low-density a-InGaZnO₄ (ρ = 5.24 g/cm³), O atom (bonded to 1 In, 1 Ga and 1 Zn; 2.85 Å from the defect) at interstitial H (charge -1; as H on metal; nearest metals In at 1.8 Å, In at 1.9 Å, Zn at 2.8 Å, Zn at 3.0 Å and Zn at 3.3 Å) by LAK on r2SCAN geometries (remark: such values missed their lab check; a learned potential made the glass; usually not the lowest form at this charge; includes a lasting rearrangement of the glass) -> ¹⁷O quadrupole coupling constant (C_Q) 4.36 MHz